DFT results

Formula; System; Functional; Remark; XPS chemical shift of Cu 2p3/2 from the substrate component [eV]; Cu 2p3/2 XPS shift due to initial-state effects, measured from the substrate's own peak [eV]; Final-state contribution to the Cu 2p3/2 core-level shift relative to the substrate peak [eV]
bare Cu2O (111) substrate; "surface Cu atom (bonded to H and O; 0.8 Å below the adsorbate-free surface's top heavy atom) beside reacted SiH3(NiPr2) (split into C6H16NSi (on Cu and O) and H (on Cu)), 0.81 nm⁻² coverage"; r2SCAN ΔSCF on r2SCAN+rVV10 geometries; "its lab check passed, but had no case like this; another termination may be more stable; the surface is metastable, as it has a lower form; includes a rearrangement of the slab; other products may be lower; less sure for a transition metal in a compound"; 0.51; 0.09; 0.42